crystal & space group & case & method & remark & result & experiment \\
\hline
WMo2CrN4 & P3m1 & -1.5% biaxial strain in the (0001) plane, other dimensions held & LDA (VWN) & doubtful & electronic density of states near the Fermi level (within about 0.2 eV) 0.476 states/eV per atom & - \\
AlInN2 & P4/mmm & at 3 GPa & MS2 & - & calculated electronic band gap 1.56 eV & Al0.5In0.5N (alloy, wurtzite, P63mc): optical gap = 2.56 eV (film, sputtered on sapphire, degenerate n-type 10^20-10^21 cm-3, Burstein-Moss shifted) \\
ScGe$_{2}$SbTe$_{5}$ & P3m1 & - & rev-vdW-DF2 & - & average electron effective mass 0.41 m_e & - \\
CsHg4As3 & P4/mmm & on the lattice of CsCd4As3 & PBE & - & electronic density of states near the Fermi level (within about 0.2 eV) 0.219 states/eV per atom & - \\
ordered NaBr$_{0.75}$Cl$_{0.25}$ & Pm$\bar{3}$m & (001) biaxial strain, ε = +2% & LDA & - & volume 24.1 Å3/atom & - \\
Fe$_{4}$HoAs$_{12}$ & Im-3 & - & PBE & - & volume 17.0 Å3/atom & - \\
HfNbCSi & R3m & - & vdW-DF-cx & - & electronic density of states near the Fermi level (within about 0.2 eV) 0.724 states/eV per atom; average Fermi velocity 3.286 10⁵ m/s & - \\
rhombohedral Al$_{4}$C$_{3}$ & - & +1% uniaxial deformation along [0001] & PBEsol & - & total energy per atom referenced to zero strain 1.286 meV/atom; stress along the uniaxial loading direction (positive for tension) 3.537 GPa & - \\
BaSrFeBiO$_{6}$ & F$\bar{4}$3m & +1% uniaxial deformation along [110] & PBE & not the ground state; doubtful & electronic density of states near the Fermi level (within about 0.2 eV) 0.055 states/eV per atom; electron spin polarization in an energy window around E$_{F}$ -61.99 % & - \\
AlGa$_{2}$N$_{3}$ & P3m1 & - & PET-OMat-S (machine-learned potential) & - & volume 11.4 Å3/atom & - \\
Ba$_{4}$Cu$_{2}$O$_{3}$S$_{3}$ & Cm & - & MACE-MPA-0 (machine-learned potential) & without LO-TO splitting & highest-frequency Γ mode without LO–TO splitting 467 cm⁻¹ & - \\
ordered Al$_{0.25}$In$_{0.75}$P & P$\bar{4}$3m & - & PET-OMat-S (machine-learned potential) & - & formation energy from the elements -0.32 eV per atom & - \\